amorphous In-Ga-Zn oxide (In:Ga:Zn = 2:1:3), O atom (bonded to 1 Ga and 3 Zn; 3.88 Å from the defect) at two interstitial H from a split H2 (charge 0; as one H on metal and a hydroxyl; the metals nearest to either H are Zn at 1.7 Å, Zn at 1.8 Å, Zn at 2.2 Å, In at 2.6 Å and In at 2.8 Å); HSE06 on r²SCAN geometries (remark: such values missed their lab check; a learned potential made the glass); quadrupole coupling C_Q of ¹⁷O: -1.65 MHz
the reaction Ni(CH2CHCH2)(Cp)* → Ni(Cp)* + CH2CHCH2* on Ni-terminated δ-Ni2Si(100) (axes b < a < c) precovered with 2.9 N(CH3)2 per nm², 1.05 nm² cell; harmonic transition-state theory on RPBE//rev-vdW-DF2 (remark: the surface itself rearranges; the layer rearranges into a higher form than its reference, and a lower one may exist; may be too fast, as any rise to the separated fragments isn't counted); log10 of the reaction probability per collision from the gas (300 °C, if the layer doesn't block it): -26.4
interstitial Ti inside the layer in free-standing monolayer TiS3; HSE06 (remark: the same atoms are lower as another defect; the spin is unsure; may be a broken-symmetry spin state; such sites, shapes and spins missed their lab check); net spin moment (charge 0): 2 μB
clean Cu2O(111) surface, surface Cu atom (bonded to O and H, and to C of the adsorbate; 0.7 Å below the adsorbate-free surface's top heavy atom) beside reacted SiH2(NHtBu)2 (split into C8H21N2Si (on Cu and O) and OH (with O from the slab, with no bond to the surface)), coverage 0.81 per nm²; r²SCAN+rVV10 (remark: another termination may be more stable; the surface is metastable, as it has a lower form; includes a rearrangement of the slab; other products may be lower); bond length Cu-O: 1.90 Å; bond length Cu-H: 1.91 Å; bond length Cu-C (to the adsorbate): 2.30 Å
rock-salt PbSe [Fm-3m], Bi on Pb's site, with the pure elements as reservoirs; rev-vdW-DF2 with HSE06 band edges (remark: not checked against measurements); formation energy with Fermi level in mid gap: 0.44 eV; most stable charge with Fermi level in mid gap: 1 e
(100) silicon with a 2×1 dimer reconstruction and every dimer atom singly H-terminated, etch step (*Si)2(*SiH)Si• + SF4(g) → (*Si)2(*SiH)SiF + SF3(g) (the dangling bond taking F from SF4), 1.18 nm² cell; HSE06-D3(BJ)//r²SCAN+rVV10 with a ωB97M-V cluster correction (remark: not checked against measurements); adsorption energy before reaction (negative if bound): -0.34 eV
SiBr3Cl adsorbed on the ScSi (010) face terminated by scandium and silicon (c axis shortest, b axis longest); RPBE//rev-vdW-DF2 (remark: the same calculation in rev-vdW-DF2 missed its lab check on binding energies); harmonic free energy of adsorption at 10 Pa (200 °C): -0.77 eV; harmonic free energy of adsorption at 10 Pa (300 °C): -0.52 eV; harmonic free energy of adsorption at 10 Pa (400 °C): -0.28 eV
one additional S atom incorporated in an amorphous Ta2N matrix, mean over cells; r²SCAN on a learned potential's geometries (remark: a learned potential made the glass; too high, as those sites weren't relaxed in DFT); median energy of its other sites above the most stable: 3.36 eV
sinoite (Si2N2O), germanium dopant on a silicon site (GeSi), net spin 0 μB at charge 0 and 1 μB at charge -1; HISS (remark: one charge is never the lowest (negative U)); mass-weighted displacement ΔQ between the charge states (0/-1): 3.82 amu^½ Å; largest displacement of an atom between the charge states (0/-1): 0.59 Å
reaction Ti(CH3)2Cp2* → Ti(CH2)(CH3)Cp2* + H* on Si-terminated C54-TiSi2(111) precovered with 8.8 Si per nm², 1.82 nm² cell; optB88-vdW//rev-vdW-DF2 (remark: the same calculation in rev-vdW-DF2 missed its lab check on clean surfaces' barriers; a pose with a barely broken bond is lower; an adsorbed state may be short-lived; the search may have missed a lower arrangement of the layer; only an estimate, as no saddle converged); activation barrier from the adsorbed reactant: 0.67 eV
cubic Ni3Si (nickel silicide) [Pm-3m], randomly located silicon vacancy defects (V_Si), 5.8 per 100 lattice sites, or 23% of the Si sites, begun with parallel moments; PBEsol; mean size of an atom's magnetic moment: 0.16 μB; largest size of an atom's magnetic moment: 0.65 μB
vacuum-separated ZrO2 (001) slab containing 6 cation planes and constructed from the non-centrosymmetric orthorhombic structure (space group Pca2_1), polar axis c, 1×2 cell, with 2 × (OH⁻ added on the positive face and H⁺ added on the negative face), doped with 1 Zn for Zr and 1 O vacancy per 53 Å² cell, dopants in the outermost cation layer at the polarization's negative face; PBEsol on r²SCAN+rVV10 geometries (remark: the same calculation in r2SCAN+rVV10 missed its lab check; the doped film is only metastable with the dopants in the middle; includes a rearrangement of a face with the dopants in the middle); segregation energy from the film's middle (negative if favorable): -0.815 eV per Zn
the reaction Al(Me-amd)I2* → AlI2* + Me-amd* on Al/Cu-terminated η2-CuAl(001) (axes b < c < a), Me-amd: N,N'-dimethylacetamidinate; RPBE//rev-vdW-DF2 (remark: this method puts whole depositions too far uphill); reaction energy (each species adsorbed separately): -0.24 eV
the reaction CH3CH2OH* → CH3CH2O* + H* on Mo(110) precovered with 4.5 N(CH3)2 per nm², 1.12 nm² cell; harmonic transition-state theory on optB88-vdW//rev-vdW-DF2 (remark: the same calculation in rev-vdW-DF2 missed its lab check on clean surfaces' barriers; the layer rearranges into a higher form than its reference, and a lower one may exist); log10 of the forward rate constant in s⁻¹ (200 °C): 10.6; log10 of the forward rate constant in s⁻¹ (300 °C): 10.8; log10 of the forward rate constant in s⁻¹ (400 °C): 11.0; log10 of the backward rate constant in s⁻¹ (300 °C, per site at unit coverages): -1.8
clean (110) surface of tungsten, surface W atom (bonded to 10 W, and to Ru of the adsorbate; 0.1 Å above the adsorbate-free surface's top heavy atom) beside the adsorbed product of the step Ru(dmbd)(CO)3 → Ru(dmbd)(CO)2* + CO* (dmbd = 2,3-dimethylbutadiene), coverage 0.88 per nm²; r²SCAN+rVV10 (remark: the product may have lower forms); shortest bond length W-W: 2.69 Å; longest bond length W-W: 3.29 Å; bond length W-Ru (to the adsorbate): 2.72 Å
gas-phase dissociation NbCl5(OMe2) → NbCl4(OMe2) + Cl; PBE0-D3(BJ)//ωB97X-D3(BJ) (remark: not checked against measurements); bond dissociation energy at 0 K: 2.84 eV
ZrSi2 [Cmcm], Hf migration by the vacancy mechanism, on Zr's site, paired with a vacancy of Zr, axes c < a < b; r2SCAN (remark: not checked against measurements); solute-vacancy binding energy (positive if they attract): 0.05 eV
adsorbed NO on θ-CuAl2(101) with mixed Al/Cu termination; rev-vdW-DF2 (remark: this method missed its lab check); adsorption energy (negative if bound): -3.11 eV; formation energy (against NH3(g), H2O(g) and H2(g)): 1.10 eV
Ru65W35 as a non-crystalline solid, melt-quenched, atoms at rest; PBEsol + Kubo-Greenwood (remark: the same calculation in r2SCAN missed its lab check on glasses; a learned potential made the glass); residual resistivity: 113 μΩ cm
an interstitial N2 molecule in amorphous In-Ga-Zn oxide (In:Ga:Zn = 1:1:2), mean over sites beside voids; HISS + transition-state theory with r²SCAN prefactors (remark: a learned potential made the glass; not checked against measurements; a lower hop is often missed; one hop doesn't show how mobile it is); log10 of the lowest-barrier hop's rate per second (charge 0, N2 moves to another place, at 100 °C): -14.9; log10 of the lowest-barrier hop's rate per second (charge 0, N2 moves to another place, at 250 °C): -7.0; log10 of the lowest-barrier hop's rate per second (charge 0, N2 moves to another place, at 400 °C): -2.6
the reaction Rh(EtCp)(CO)2* → Rh(cyclo[C(CHCH3)CHCHCHCH])(CO)2* + H* on Rh(111) precovered with 10.2 O per nm², 1.57 nm² cell; optB88-vdW//rev-vdW-DF2 (remark: the same calculation in rev-vdW-DF2 missed its lab check on clean surfaces' barriers; the barrier may be far too high, as the path may not begin at the reactant's lowest pose); activation barrier from the adsorbed reactant: 1.49 eV; energy of the transition state relative to the gas-phase reactant: -1.02 eV; energy of the transition state less that on the clean surface, both relative to the gas: 1.78 eV
Zn-substituted perovskite SrHfO3 (1 Zn on Sr sites per 8 formula units), stress-free, space group Pm, pseudocubic axes a ≤ b ≤ c; LDA (remark: not checked against measurements); lattice constant a: 4.017 Å; lattice constant b: 4.024 Å; lattice constant c: 4.026 Å; volume per formula unit: 65.07 Å³; mean bond angle at the anions that join octahedra: 153.1 degrees; largest deviation of a cell angle from 90°: 1.0 degrees
α-cristobalite SiO2(101) with 4.9 single silanols per nm², band of the symmetric C-H stretch of CH3 bonded to N (6 modes per cell) at the reacting site after the step Mg-O-H* + Hf(NMe2)4 → Mg-O-Hf(NMe2)3* + HNMe2 (earlier: MgCp2 binds at O-H and loses Cp as CpH, then H2O replaces the grafted group's Cp with OH, releasing CpH), 1.6 nm² cell; r²SCAN+rVV10 (remark: such values missed their lab check in r2SCAN+rVV10; the product may have lower forms); harmonic wavenumber (intensity-weighted mean): 2940 cm-1; anharmonic wavenumber (Morse estimate): 2809 cm-1; harmonic wavenumber with D in place of H: 2110 cm-1
a-In-Zn-O (cation ratio In:Zn = 2:1), In atom (with a share of the trapped electrons; neighbours O at 2.13, 2.18 and 2.23 Å; H at 2.41 Å; nearest metal Zn at 2.83 Å; 1.41 Å from the defect) at an O vacancy with one H 2.8 Å away (charge -1; as H on metal; the missing O was bonded to 3 In; the metals nearest to the vacant site are In at 1.4 Å, Zn at 2.0 Å, Zn at 2.4 Å, In at 2.5 Å and Zn at 3.2 Å); HSE06 on r²SCAN geometries (remark: such values missed their lab check, which had only other elements; a learned potential made the glass; the structure isn't a minimum in HSE06; it may ionize in a larger cell; metals trap two of the electrons, and in HSE06 such forms are almost never as stable as charge +1); quadrupole coupling C_Q of ¹¹⁵In: -322 MHz; field-gradient asymmetry η: 0.51